Simulation summary

Sn3GaPt2Sr2 in Cm, #8 | r2SCAN meta-GGA | volume-specific absorption cross-section σ_abs/V of a small sphere in H₂O (400–700 nm): 18 μm²/μm³ | volume-specific absorption cross-section σ_abs/V of a small sphere in H₂O (700–1350 nm): 7.9 μm²/μm³
RuSc2Ge in P4/mmm, #123 | r2SCAN meta-GGA | volume-specific absorption cross-section σ_abs/V of a small sphere in H₂O (400–700 nm): 13 μm²/μm³ | volume-specific absorption cross-section σ_abs/V of a small sphere in H₂O (700–1350 nm): 5.1 μm²/μm³
Pd8Ca2As in Amm2, #38 | r2SCAN meta-GGA | volume-specific absorption cross-section σ_abs/V of a small sphere in H₂O (400–700 nm): 20 μm²/μm³ | volume-specific absorption cross-section σ_abs/V of a small sphere in H₂O (700–1350 nm): 4.7 μm²/μm³
PdRuV in Cmc2_1, #36 | r2SCAN meta-GGA | C11: 331 GPa | C12: 182 GPa | C13: 176 GPa | C22: 375 GPa | C23: 168 GPa | C33: 324 GPa
SnTiHf in P-62m, #189 | r2SCAN meta-GGA | volume-specific absorption cross-section σ_abs/V of a small sphere in H₂O (400–700 nm): 15 μm²/μm³ | volume-specific absorption cross-section σ_abs/V of a small sphere in H₂O (700–1350 nm): 4.5 μm²/μm³
BaNaIF2 in P4mm, #99 | r2SCAN meta-GGA | r2SCAN-calculated gap in the absence of spin-orbit effects: 5.05 eV
C18H14O2S2 in P-1, #2 | r2SCAN+rVV10 | enthalpy of formation: -0.03 eV atom⁻¹
ZnRh5Sc2B2 in P4/mbm, #127 | r2SCAN meta-GGA | free-carrier plasma energy without interband screening: 3.14 eV | lowest principal unscreened plasma frequency: 2.75 eV | lowest volume plasmon energy Ep: 8.86 eV | solar absorptance of an opaque sample: 47 % | luminous transmittance T_lum for a 10 nm thin film: 24 % | hyperbolic spectral bandwidth Δ(ħω): 0.00 eV
SnFe8Nb3 in P3m1, #156 | r2SCAN meta-GGA | theoretical E_gap: 0.00 eV
ZnCaCl4 in I4_1/a, #88 | r2SCAN shifted to the HSE06 gap | direct absorption onset at α = 1 μm⁻¹: 5.99 eV | theoretical E_onset − Eg: 0.03 eV | direct absorption onset at α = 10 μm⁻¹: 6.38 eV | direct absorption coefficient at 589 nm: 0.00 per μm | ideal solar cell efficiency for a 0.5 μm thick absorber with direct absorption only: 0.0 %
Ca2BaF in Fd-3m, #227 | r2SCAN+rVV10 | mean Ba Bader volume: 43.8 Å³ | mean Ca Bader volume: 46.2 Å³ | mean F Bader volume: 16.5 Å³
K3GdP2 in Ibam | r2SCAN+rVV10 | mean Bader charge on potassium atoms: 0.75 e | mean Bader charge on gadolinium atoms: 1.58 e | mean Bader charge on phosphorus atoms: -1.92 e